## reaction Co(acac)2* → Co(CH3C(O)CHC(CH2)O)(acac)* + H* on Co/Si-terminated CoSi(100) precovered with 10.2 H per nm², 1.56 nm² cell, acac: acetylacetonate
harmonic transition-state theory on rev-vdW-DF2 results
remark: this method missed its lab check on clean surfaces' barriers; may be too fast, as any rise to the separated fragments isn't counted
log10 of the rate constant of the forward reaction in s⁻¹ at 200 °C: -0.7
log10 of the rate constant of the forward reaction in s⁻¹ at 300 °C: 1.5
log10 of the rate constant of the forward reaction in s⁻¹ at 400 °C: 3.0
log10 of the reactive sticking coefficient at 300 °C, neglecting site blocking by the layer: -4.7

## the reaction Mo(cyclo[CCHCHCHCHCH])* → Mo* + cyclo[CCHCHCHCHCH]* on Mo(321) precovered with 7.2 C per nm², 1.11 nm² cell
harmonic transition-state theory on optB88-vdW//rev-vdW-DF2 results
remark: the same calculation in rev-vdW-DF2 missed its lab check on clean surfaces' barriers; the surface itself rearranges; the layer rearranges into a higher form than its reference, and a lower one may exist; the barrier may be far too high, as the path may not begin at the reactant's lowest pose
log10 of the rate constant of the forward reaction in s⁻¹ at 200 °C: -4.2
log10 of the rate constant of the forward reaction in s⁻¹ at 300 °C: -1.0
log10 of the rate constant of the forward reaction in s⁻¹ at 400 °C: 1.2

## MoCl4* ⟶ MoCl3* + Cl* on a 7.4 nm⁻² Cl-precovered, Si-terminated Mo3Si(110) surface, in-plane cell area 1.35 nm²
harmonic transition-state theory on RPBE//rev-vdW-DF2 results
remark: the layer rearranges into a higher form than its reference, and a lower one may exist; may be too fast, as any rise to the separated fragments isn't counted; the reactant is unbound in this method, so this means little
log10 of the rate constant of the forward reaction in s⁻¹ at 200 °C: 8.9
log10 of the rate constant of the forward reaction in s⁻¹ at 300 °C: 9.5
log10 of the rate constant of the forward reaction in s⁻¹ at 400 °C: 9.9

## *MoBr4 → *MoBr3 + *Br on Mo5Si3(110) (Si-terminated)
harmonic transition-state theory on rev-vdW-DF2 results
remark: this method missed its lab check on barriers; it probably has a faster way to split; no saddle was found on the path
log10 of the rate constant of the forward reaction in s⁻¹ at 200 °C: 9.0
log10 of the rate constant of the forward reaction in s⁻¹ at 300 °C: 9.8
log10 of the rate constant of the forward reaction in s⁻¹ at 400 °C: 10.3
log10 of the reverse rate constant in s⁻¹ at 300 °C, per site at unit coverages: -9.1
log10 of the reactive sticking probability at 300 °C: 0.0

## RhCl(CO)2* → RhCl(CO)* + CO* on NH-precovered Rh(211) (7.5 NH/nm²), in-plane cell area 1.07 nm²
harmonic transition-state theory on rev-vdW-DF2 results
remark: this method missed its lab check on clean surfaces' barriers; the layer rearranges into a higher form than its reference, and a lower one may exist; an adsorbed state may be short-lived; may be too fast, as any rise to the separated fragments isn't counted
log10 of the rate constant of the forward reaction in s⁻¹ at 200 °C: 11.4
log10 of the rate constant of the forward reaction in s⁻¹ at 300 °C: 11.7
log10 of the rate constant of the forward reaction in s⁻¹ at 400 °C: 11.9

## *SiH(CH3)3 → *Si(CH3)3 + *H over Ni(111)
harmonic transition-state theory on rev-vdW-DF2 results
remark: this method missed its lab check on barriers; the path may rise further; it probably has a faster way to split; only an estimate, as no saddle converged
log10 of the rate constant of the forward reaction in s⁻¹ at 200 °C: 9.2
log10 of the rate constant of the forward reaction in s⁻¹ at 300 °C: 9.6
log10 of the rate constant of the forward reaction in s⁻¹ at 400 °C: 9.9
log10 of the reverse rate constant in s⁻¹ at 300 °C, per site at unit coverages: 1.1
log10 of the reactive sticking probability at 300 °C: -2.1

## N(CH3)2* → CH3NCH2* + H* on Co/Si-terminated CoSi2(110)
harmonic transition-state theory on r²SCAN+rVV10//rev-vdW-DF2 results
remark: the same calculation in rev-vdW-DF2 missed its lab check on barriers
log10 of the rate constant of the forward reaction in s⁻¹ at 200 °C: 1.8
log10 of the rate constant of the forward reaction in s⁻¹ at 300 °C: 3.7
log10 of the rate constant of the forward reaction in s⁻¹ at 400 °C: 5.0
log10 of the reverse rate constant in s⁻¹ at 300 °C, per site at unit coverages: 4.5

## elementary reaction SiH3N(CH3)2* → N(CH3)2* + SiH3* on the Sc–Si termination of ScSi(010) (indices for a cell with c < a < b)
harmonic transition-state theory on RPBE//rev-vdW-DF2 results
remark: the saddle has no imaginary mode on a rigid slab
log10 of the rate constant of the forward reaction in s⁻¹ at 200 °C: 13.0
log10 of the rate constant of the forward reaction in s⁻¹ at 300 °C: 13.1
log10 of the rate constant of the forward reaction in s⁻¹ at 400 °C: 13.1
log10 of the reverse rate constant in s⁻¹ at 300 °C, per site at unit coverages: 6.4
log10 of the reactive sticking probability at 300 °C: -0.6